[binary-encounter-Bethe (BEB) theory on Hartree-Fock orbitals with an ωB97M-V threshold] gaseous Zn(nBu), name: butylzinc (remark: not checked against measurements): electron-impact ionization rate coefficient (Maxwellian electrons, kT = 2 eV) = 8.6e-16 m³/s, electron-impact ionization rate coefficient (Maxwellian electrons, kT = 3 eV) = 4.6e-15 m³/s, electron-impact ionization rate coefficient (Maxwellian electrons, kT = 5 eV) = 2.3e-14 m³/s, electron-impact ionization rate coefficient (Maxwellian electrons, kT = 10 eV) = 1.1e-13 m³/s
[CCSD(T)//ωB97X-D3(BJ)] the gas-phase dissociative electron attachment e⁻ + SiF3Cl → SiF3⁻ + Cl (remark: not checked against measurements): thermochemical threshold energy at 0 K = 2.67 eV
[vdW-DF2] Re(0001) with adsorbed H2O and no other surface species or termination layer, molecular adsorption, coverage 0.95 nm⁻²: shortest bond from adsorbate O to surface Re = 2.48 Å
[optB86b-vdW on r2SCAN geometries] TaSi2 in P6222, dissolved Pt, rich limits set by the pure elements or spontaneous vacancies, ignoring other compounds (remark: not checked against measurements): equilibrium activation energy of diffusion as an interstitial, from its most stable site (Ta-rich) = 4.58 eV, equilibrium activation energy of diffusion as an interstitial, from its most stable site (Si-rich) = 3.90 eV
[transition-state theory on HSE06-D3(BJ)//r2SCAN+rVV10] otherwise H-terminated Ge(001)-(2×1), reaction Si2H6(g) → SiH3* + SiH3* (dissociative adsorption) at the two atoms of one dimer (bare Ge and bare Ge), 2.56 nm² surface cell (remark: r2SCAN+rVV10 missed its lab check on barriers): log10 of the rate of crossing the barrier in s⁻¹ (from the gas at 1 Torr, per free site, 300 °C) = 3.4, log10 of the rate of crossing the barrier in s⁻¹ (from the gas at 1 Torr, per free site, 400 °C) = 3.1, log10 of the rate of crossing the barrier in s⁻¹ (from the gas at 1 Torr, per free site, 500 °C) = 3.0, log10 of the rate constant of crossing the barrier in s⁻¹ (from the adsorbed state, 300 °C) = 9.1, log10 of the rate constant of crossing the barrier in s⁻¹ (from the adsorbed state, 400 °C) = 9.5, log10 of the rate constant of crossing the barrier in s⁻¹ (from the adsorbed state, 500 °C) = 9.8
[ωB97M-V/C-PCM//B3LYP-D4] aqueous cleavage of the Si-O bond of Si(CH=CH2)(OH)2-OSiH3 (a cluster model of a low-k film or a silane's monolayer) by acid hydrolysis with H3O⁺, plus 3 explicit H2O, etchant conc. 1 M, proceeding associatively (remark: this method missed its lab check; probably too high, as the hydronium must stay beside the bond): Gibbs energy of the reactant complex relative to the separated reactants (25 °C) = 34.3 kJ/mol, Gibbs energy of the first transition state relative to the separated reactants (Si-O forms and 2 H transfers, 25 °C) = 87.3 kJ/mol, Gibbs energy of the intermediate relative to the separated reactants (adduct, 25 °C) = 80.5 kJ/mol, Gibbs energy of the product complex relative to the separated reactants (25 °C) = 46.9 kJ/mol
[HSE06 hybrid DFT] boron-doped wurtzite AlN (12.5% of cation sites), zero stress, one Al42B6N48 special quasirandom structure (SQS): longitudinal sound speed along c at open circuit = 11.33 km/s
[r2SCAN+rVV10] lone copper adatom at an A step on Cu(111) whose edge has nickel in every second site (remark: this method missed its lab check on metal adatoms; the added element's arrangement is assumed): adsorption energy at the step's foot, from the free atom (negative if bound) = -3.942 eV
[HSE06 hybrid DFT] cubic indium(III) oxide, N replacing O complexed with Si replacing In (N_{O}–Si_{In}), charge +3, spin 1/2, on the In site with 6 O at a mean 2.19 Å, about C1 symmetry, nucleus: In with 6 O at 2.12 to 2.31 Å, 3.21 Å from the atom with the most spin (remark: the isotropic part lacks core polarization): principal ¹¹⁵In hyperfine value (smallest in size) = 65.6 MHz, principal ¹¹⁵In hyperfine value (middle in size) = 65.9 MHz, principal ¹¹⁵In hyperfine value (largest in size) = 85.1 MHz
[rev-vdW-DF2//r2SCAN+rVV10] clean W(110), reaction HfCp(NMe2)3 → C11H22HfN3* + H* (by C-H scission; HfCp(NMe2)3 = (cyclopentadienyl)tris(dimethylamido)hafnium) at a full inhibitor layer of 1,3-dimethylimidazol-2-ylidene (bound by IMe → C5H7N2* + ½ H2; 3.4 per nm²), 1.48 nm² supercell (remark: not checked against measurements; a product has no bond to the surface, and might desorb): reaction energy (from the separated reactants to the adsorbed products) = 0.19 eV
[RPBE//rev-vdW-DF2] NH2 adsorbed on TiN(100) exposing both N and Ti atoms (remark: the same calculation in rev-vdW-DF2 missed its lab check): formation energy (against NH3(g) and H2(g)) = -0.01 eV
[transition-state theory on optB88-vdW//r2SCAN+rVV10] amorphous Si3N4, surface groups: 4.3 NH2/nm² + 4.3 NH/nm², reaction [C4H7O2]* + HfCl4 → Cl* + [C4H7O2]HfCl3 at a full inhibitor layer of butanoic acid (bound by nPrCOOH + NH2* → C4H7O2* + NH3; 4.3 per nm²), less one molecule per cell,, surface cell area 1.16 nm², p = 10 Pa (remark: not checked against measurements; an unconfirmed saddle; its edge-sharing tetrahedra may be unusually reactive; one patch of a glass that a learned potential made; the slab has a lower form; with estimated vibrations): log10 of the net rate per site in s⁻¹, ignoring competing reactions (150 °C) = -8.9, log10 of the net rate per site in s⁻¹, ignoring competing reactions (250 °C) = -4.8, log10 of the net rate per site in s⁻¹, ignoring competing reactions (350 °C) = -3.5
[LAK on r2SCAN geometries] heavily doped GaAs (F-43m) with 1.56% substitution of As by C ([C] = 3.4×10²⁰ cm⁻³), neutral dopants arranged periodically, fixed undoped r2SCAN cell, without spin-orbit interaction (remark: the same calculation in HSE06 missed its lab check): calculated change in the band gap on doping (between the host-like band edges) = -0.107 eV
[r2SCAN-D4/SMD//B3LYP-D4] the aqueous cleavage of the Si-O bond of Si(OH)-O at a corner of the cage Si4O6, whose other corners bear H (a cluster model of SiO2) by HF, 3 further explicit waters, etchant at 1 mol/L, associative path (remark: this method missed its lab check): Gibbs energy of the reactant complex relative to the separated reactants (25 °C) = 17.7 kJ/mol, Gibbs energy of the first transition state relative to the separated reactants (Si-F forms, 25 °C) = 38.5 kJ/mol, Gibbs energy of the intermediate relative to the separated reactants (adduct, 25 °C) = 19.0 kJ/mol, Gibbs energy of the product complex relative to the separated reactants (25 °C) = -69.4 kJ/mol
[PBEsol on r2SCAN+rVV10 geometries] substrate-free Hf0.5Zr0.5O2 film with a thickness of 6 cation layers, cut parallel to the (001) plane of the polar Pca21 crystal, polar axis c, Hf and Zr in alternate planes, at +1.5% biaxial strain, with 1 × (OH⁻ added on the positive face and H⁺ added on the negative face) per 27 Å² cell (remark: not checked against measurements; rough, as the bare film leaves this phase): energy change from the bare film (per pair of charges put on the faces, taking up H2O, negative if favorable) = -0.904 eV
[r2SCAN+rVV10] wurtzite GaN with Sc on 50% of the cation sites, (0001) film at +1% biaxial strain, one quasi-random Ga24Sc24N48 cell, uniform polarization reversal through the layered hexagonal structure (remark: this method missed its lab check; real films switch at far lower fields): intrinsic coercive field from the path's steepest slope (forward) = 12.8 MV/cm, intrinsic coercive field from the path's steepest slope (backward) = 12.6 MV/cm